At the r2SCAN+rVV10 level, tetragonal thallium magnesium palladium fluoride (Tl2MgPdF6) (I4/mmm, #139) shows a ρ of 7.17 g/cm3 and an atomization energy per atom of 3.98 eV/atom.
At the DFT-PBE level, orthorhombic scandium nickel silicide (Sc2NiSi) (Amm2, #38) shows a ρ of 4.17 g/cm3, a formation energy with respect to competing phases of 48 meV per atom, an atomization energy per atom of 5.07 eV/atom and a density of states at the Fermi level of 0.60 per eV per atom.
At the DFT (r2SCAN) level, SrCaF4 (Pnma) shows a ρ of 4.09 g/cm3 and an atomization energy per atom of 5.42 eV/atom.
At the r2SCAN+rVV10 level, tetragonal mercury cadmium zinc selenide (Hg2CdZnSe4) (I-42m, #121) shows a ρ of 6.87 g/cm3, a formation energy with respect to competing phases of 20 meV per atom and an atomization energy per atom of 2.41 eV/atom.
At the r2SCAN+rVV10 level, RbCuHgS2 (I-4m2) shows a ρ of 6.02 g/cm3, a formation energy with respect to competing phases of 119 meV per atom and an atomization energy per atom of 2.93 eV/atom.
At the DFT (r2SCAN) level, tetragonal lead technetium oxide (Pb3Tc4O12) (P4/mmm, #123) shows a ρ of 8.26 g/cm3, an atomization energy per atom of 5.05 eV/atom and a density of states at the Fermi level of 0.31 per eV per atom.
At the DFT (r2SCAN) level, Pd2BeAl (P21) shows a ρ of 7.91 g/cm3, an atomization energy per atom of 4.56 eV/atom and a density of states at the Fermi level of 0.33 per eV per atom.
According to DFT (r2SCAN), triclinic Cs5KO2F2 (P1, #1) has a ρ of 4.27 g/cm3, a formation energy with respect to competing phases of 42 meV per atom and an atomization energy per atom of 2.95 eV/atom.
According to DFT (r2SCAN), lautite (CuAsS) (Pnma) has a ρ of 4.90 g/cm3, a formation energy with respect to competing phases of -24 meV per atom and an atomization energy per atom of 3.48 eV/atom. As measured, CuAsS (lautite, Pna21) has a density of 4.818 g/cm³ (calculated from X-ray cell).
At the DFT (r2SCAN) level, rhombohedral KIF6 (R3, #146) shows a ρ of 3.51 g/cm3, a formation energy with respect to competing phases of 14 meV per atom and an atomization energy per atom of 2.95 eV/atom.
At the DFT (r2SCAN) level, Lu2Co15Zn2 (R-3m) shows a ρ of 9.47 g/cm3, a formation energy with respect to competing phases of 33 meV per atom, an atomization energy per atom of 4.42 eV/atom and a density of states at the Fermi level of 0.76 per eV per atom.
According to DFT (r2SCAN), tetragonal Sc2TiFeRh4B2 (P4/mbm, #127) has a ρ of 8.08 g/cm3, a formation energy with respect to competing phases of 42 meV per atom, an atomization energy per atom of 6.00 eV/atom and a density of states at the Fermi level of 0.22 per eV per atom.